formula, system, functional, remark, "forward barrier E_a,fwd, referenced to the adsorbed reactant [eV]"
the reaction SiHN(C(CH3)(NCH3))(CH3)* → Me-amd* + SiH* on Ru(10-15), "Me-amd: N,N'-dimethylacetamidinate", rev-vdW-DF2, "this method missed its lab check; a lower path, on which other bonds change too, may exist", 0.89
surface reaction CH₂CH_ads → C₂H₂_ads + H_ads on single-crystal Mo(321), -, optB88-vdW//rev-vdW-DF2, the same calculation in rev-vdW-DF2 missed its lab check, 0.25